First-principles data

trilayer nickelate La-438, -1% biaxial strain in the (001) plane by revPBE (remark: doubtful) -> density of electronic states g(E) within roughly 0.4 eV on either side of the Fermi level 0.271 states/eV per atom
Sn2Si4C3Ge3 (P3m1) by DFT (r2SCAN) -> density of electronic states g(E) within roughly 0.4 eV on either side of the Fermi level 0.154 states/eV per atom
Cu₂CdSnO₄ (P312, #149), +3% biaxial strain in the (10-10) plane by DFT-PBEsol -> density of electronic states g(E) within roughly 0.4 eV on either side of the Fermi level 0.192 states/eV per atom, average in-plane stress (tensile positive) 6.778 GPa
TaSi₃C₄ (P3m1, #156) by DFT (r2SCAN) (remark: doubtful: the average over energy may be far from the value at the Fermi level itself, and can even change the other way) -> density of electronic states g(E) within roughly 0.4 eV on either side of the Fermi level 0.129 states/eV per atom
TaW₂ReS₈ (P2/m, #10) by r²SCAN+D3(BJ) -> density of electronic states g(E) within roughly 0.4 eV on either side of the Fermi level 0.486 states/eV per atom
YZn₂ (P6₃/mmc, #194) by AM05 -> density of electronic states g(E) within roughly 0.4 eV on either side of the Fermi level 0.729 states/eV per atom
ordered W₀.₅Mo₀.₅Te₂ (Pm, #6), +2% biaxial strain in the (001) plane by PBE+D3(BJ) -> density of electronic states g(E) within roughly 0.4 eV on either side of the Fermi level 0.354 states/eV per atom, energy relative to the unstrained structure 9.774 meV atom⁻¹, average in-plane stress (tensile positive) 3.206 GPa
ordered Hf₀.₁₂₅Zr₀.₈₇₅N (C2/m, #12), -1.5% biaxial strain in the (001) plane by DFT-PBE -> density of electronic states g(E) within roughly 0.4 eV on either side of the Fermi level 0.303 states/eV per atom
Ta₅Ge₃ (I4/mcm, #140), -1% uniaxial strain along [110] by DFT-PBE -> density of electronic states g(E) within roughly 0.4 eV on either side of the Fermi level 0.383 states/eV per atom, energy relative to the unstrained structure 1.455 meV atom⁻¹, uniaxial normal stress (compression negative) -2.799 GPa
HfW₃Mo₂N₆ (P3̄m1, #164), at 16 GPa by DFT-PBE -> density of electronic states g(E) within roughly 0.4 eV on either side of the Fermi level 0.373 states/eV per atom
TiIr3O8 (C2/m), +3.6% uniaxial strain along [010], other dimensions held by PBEsol+U -> density of electronic states g(E) within roughly 0.4 eV on either side of the Fermi level 0.438 states/eV per atom
Mn₅S₈ (C2/m, #12) by DFT-PBEsol -> density of electronic states g(E) within roughly 0.4 eV on either side of the Fermi level 0.666 states/eV per atom, spin polarisation in the vicinity of the Fermi level 1.25 %, largest on-site spin moment 2.067 μ_B
ZrTi₃V₂N₆ (Pmm2, #25), -1.6% biaxial strain in the (001) plane by DFT-PBE -> density of electronic states g(E) within roughly 0.4 eV on either side of the Fermi level 0.550 states/eV per atom
Ba₃Zr₂Te₇ (I4/mmm, #139) by DFT-PBEsol -> density of electronic states g(E) within roughly 0.4 eV on either side of the Fermi level 0.213 states/eV per atom
spinel iron thiochromite (Fd3̄m, #227), at 2.5 GPa by DFT-PBE (remark: doubtful: the average over energy may be far from the value at the Fermi level itself, and can even change the other way) -> density of electronic states g(E) within roughly 0.4 eV on either side of the Fermi level 0.475 states/eV per atom, spin polarisation in the vicinity of the Fermi level 87.21 %
V12AlSn3 (Pmmm), at 20 GPa by r²SCAN+rVV10 -> density of electronic states g(E) within roughly 0.4 eV on either side of the Fermi level 1.076 states/eV per atom
ordered V₅Sn₁.₅Si₁.₅ (P6̄2m, #189), -3.6% biaxial strain in the (10-10) plane by LDA (VWN) -> density of electronic states g(E) within roughly 0.4 eV on either side of the Fermi level 0.806 states/eV per atom
TaW₂CuAl₇ (Cm, #8) by DFT-PBEsol (remark: doubtful: the average over energy may be far from the value at the Fermi level itself, and can even change the other way) -> density of electronic states g(E) within roughly 0.4 eV on either side of the Fermi level 0.391 states/eV per atom
Hf₃W₃Si₂C₄ (P3m1, #156), on the lattice of Hf3W3Al2C4 by DFT-PBE -> density of electronic states g(E) within roughly 0.4 eV on either side of the Fermi level 0.457 states/eV per atom
YBCO (YBa2Cu3O7), -1.5% biaxial strain in the (010) plane by r²SCAN+rVV10 -> density of electronic states g(E) within roughly 0.4 eV on either side of the Fermi level 0.256 states/eV per atom
GeMoO5 (Pmn21), +3% uniaxial strain along [010], other dimensions held by DFT (LDA) -> density of electronic states g(E) within roughly 0.4 eV on either side of the Fermi level 0.204 states/eV per atom
W₃PtS₂Se₆ (P3m1, #156) by r²SCAN+rVV10 -> density of electronic states g(E) within roughly 0.4 eV on either side of the Fermi level 0.218 states/eV per atom
Sn2Si4C5Ge (Pm), +1% uniaxial strain along [100], other dimensions held by DFT (LDA) -> density of electronic states g(E) within roughly 0.4 eV on either side of the Fermi level 0.086 states/eV per atom
HfNb2N3 (P2/m), at 10 GPa by DFT-PBE -> density of electronic states g(E) within roughly 0.4 eV on either side of the Fermi level 0.399 states/eV per atom